PET-OMat-S (machine-learned potential) predicts that PtInAl (F-43m) (+2.4% biaxial strain in the (001) plane) has an elastic strain energy of 8.213 meV/atom and a half-trace of the in-plane stress tensor (compression negative) of 2.841 GPa.
PBE predicts that spinel cadmium indate (Fd-3m) (remark: doubtful: it includes the strain energy of another functional's geometry) has a ΔE<sub>f</sub> of -1.40 eV per atom.
PBEsol gives a 2D sheet of In<sub>2</sub>TeSe (biaxially strained in plane by -1.5%) a mean nearest-neighbour (NN) spacing of 2.722 angstrom, a thickness excluding van der Waals radii of 5.508 angstrom, a min. Te–1NN distance of 2.794 angstrom and a largest Te–ligand distance in the first coordination shell of 2.794 angstrom.
r2SCAN gives trigonal Zn<sub>2</sub>SSe (P3m1) a CBM effective mass of 0.17 m₀.
optB86b-vdW predicts that CdMn3Te4 (P-3m1) (at 1.5 GPa) has a V/N of 23.6 Å3/atom.
PBE+U predicts that Sr2CrOF6 (Cc) has a ΔE<sub>f</sub> of -3.52 eV per atom.
MACE-MPA-0 (machine-learned potential) gives cubic V<sub>2</sub>MnSi (Fm-3m) a frequency of the lowest Γ-point optical mode (negative values denote imaginary frequencies) of -130.8 cm^-1.
PBE gives orthorhombic CaMgHfGe<sub>2</sub> (Cmmm) ((001) biaxial strain, ε = -2%) an electronic DOS in a window of about ±0.2 eV centered on the Fermi energy of 0.287 states/eV per atom, an elastic strain energy of 7.889 meV/atom and a half-trace of the in-plane stress tensor (compression negative) of -3.063 GPa.
PBE gives orthorhombic CoNi<sub>4</sub>Si<sub>10</sub> (Immm) a V/N of 13.2 Å3/atom.
PBEsol gives orthorhombic HfZrTi<sub>2</sub>NbN<sub>5</sub> (Imm2) an electronic DOS in a window of about ±0.2 eV centered on the Fermi energy of 0.402 states/eV per atom.
LAK predicts that Pt2Si3 (P63/mmc) (-2.25% biaxial strain in the (0001) plane, other dimensions held) has an electronic DOS in a window of about ±0.2 eV centered on the Fermi energy of 0.235 states/eV per atom.
PBE gives hexagonal vanadium nitride (VN) (P6<sub>3</sub>/mmc) (+1% equibiaxial strain in (0001), other strain components zero) an electronic DOS in a window of about ±0.2 eV centered on the Fermi energy of 0.414 states/eV per atom, a ⟨v<sub>F</sub>⟩ of 2.721 10⁵ m/s, an elastic strain energy of 4.373 meV/atom and a half-trace of the in-plane stress tensor (compression negative) of 7.419 GPa.
PET-OMat-S (machine-learned potential) predicts that hexagonal VAsI (P-6m2) (remark: doubtful: it includes the strain energy of another functional's geometry) has a ΔE<sub>f</sub> of -0.15 eV per atom.
PBE+D3(BJ) predicts that NbW2MoSe8 (Pmm2) (-1.2% uniaxial strain along [001]) has an elastic strain energy of 1.653 meV/atom and a uniaxial stress σ (positive in tension) of -2.161 GPa.
SevenNet-0+D3(BJ) (machine-learned potential) gives rhombohedral BiSc<sub>3</sub>O<sub>6</sub> (R3) a G<sub>Hill</sub> of 59.72 GPa, a VRH Young's modulus of 157.5 GPa, an elastic stiffness constant C<sub>11</sub> of 251.1 GPa, an elastic stiffness constant C<sub>12</sub> of 131.3 GPa, an elastic stiffness constant C<sub>13</sub> of 97.65 GPa and an elastic stiffness constant C<sub>33</sub> of 178.3 GPa.
PET-OMat-S (machine-learned potential) predicts that orthorhombic Ca<sub>2</sub>MgPdHg (Imm2) has a V/N of 25.6 Å3/atom.
PBE+U gives tetragonal GdPt<sub>2</sub>Sn<sub>2</sub> (P4/nmm) a net magnetic moment μ of 0.00 μ_B/atom.
PBE predicts that tetragonal CoPtNi (I4mm) has a net magnetic moment μ of 0.94 μ_B/atom.
revTPSS gives cubic Cs<sub>2</sub>AgYI<sub>6</sub> (Fm-3m) a V/N of 43.9 Å3/atom.
MACE-MPA-0 (machine-learned potential) predicts that cubic Cs<sub>2</sub>TaNbO<sub>6</sub> (Fm-3m) has a ΔE<sub>f</sub> of -2.43 eV per atom.
PBE gives cubic boron antimonide a calculated E<sub>g</sub> of 0.75 eV.
PBEsol predicts that CdZn4S5 (I-4m2) (remark: doubtful: it includes the strain energy of another functional's geometry) has a ΔE<sub>f</sub> of -0.77 eV per atom.
PBE+D3(BJ) predicts that SiPBr (Ima2) (+1% uniaxial strain along [001]) has an elastic strain energy of 0.079 meV/atom and a uniaxial stress σ (positive in tension) of 0.104 GPa.
PBE gives Mg3PbF8 (Cmmm) a V/N of 12.2 Å3/atom.
PBE+D3(BJ) gives Li2PbGeS4 (I-4) (-2% biaxial strain in the (001) plane) an orientationally averaged effective hole mass (harmonic average) of 0.989 m₀.
PBEsol predicts that wurtzite indium antimonide (+1.5% axial strain along [1-100] at fixed cross-section) has a frequency of the lowest Γ-point optical mode (negative values denote imaginary frequencies) of 27.68 cm^-1.
optB88-vdW gives trigonal CuBiNF (P3m1) a V/N of 17.7 Å3/atom.
PBE+D3(BJ) gives rhombohedral InSbSe<sub>2</sub>Te (R3m) ((0001) biaxial strain, ε = +1%) a frequency of the lowest Γ-point optical mode (negative values denote imaginary frequencies) of 45.07 cm^-1.
MACE-MPA-0 (machine-learned potential) gives trigonal RuCoNiSi<sub>6</sub> (P3m1) an elastic stiffness constant C<sub>44</sub> of 41.80 GPa, a ν (Hill average) of 0.406, a v<sub>L</sub> (polycrystal) of 6.412 km s⁻¹, a transverse wave speed c<sub>T</sub> in a polycrystalline solid of 2.550 km s⁻¹ and a Θ<sub>D</sub> (elastic) of 358.5 K.
r2SCAN+D3(BJ) gives InBP2 (P3m1) (remark: doubtful: it includes the strain energy of another functional's geometry) a ΔE<sub>f</sub> of 0.07 eV per atom.
PBE+D3(BJ) predicts that W2V2S7Se (Pm) has a ΔE<sub>f</sub> of -0.92 eV per atom.
rev-vdW-DF2 predicts that NiSnI₆ (R3) has a mass density of 5.517 g/cm³, a mean nearest-neighbour (NN) spacing of 2.758 angstrom, an a-axis lattice constant of 7.023 angstrom, a c lattice constant of 19.85 angstrom and an avg. NN distance at the I site (2 neighbors) of 2.824 angstrom.